wurtzite AlN [P63mc], Sb on N's site, charge +3, spin 3/2, about C3v symmetry, nucleus: Al with 4 N at 1.85 to 1.91 Å, 4.93 Å from the atom with the most spin, mean of 6 alike / DD-PBE0 on HSE06 geometries (remark: the ground state is unsure) / aluminum-27 nuclear quadrupole coupling eQV_zz/h -5.28 MHz / Voronoi atomic spin population ρ 0.007 electrons